DFT results

trigonal Al₂Co₃Hf (P3̄m1, No. 164)
functional: PBEsol
N(E) within ~0.4 eV of EF: 0.552 states/eV per atom
spin polarization around the Fermi energy: 25.61 %
maximum atom-resolved spin moment: 0.432 μ_B